According to PBEsol on HSE06 geometries, substitutional Mg on the B site next to substitutional C on the B site (MgB–CB) in h-BN (charge state -1, total spin S = 1/2, near-C1 symmetry, experimental lattice constants) (remark: this charge is never the stable one) has a total net spin on boron atoms of 0.51 electrons, a total net spin on carbon atoms of 0.34 electrons, a total net spin on magnesium atoms of 0.02 electrons and a total net spin on nitrogen atoms of 0.14 electrons.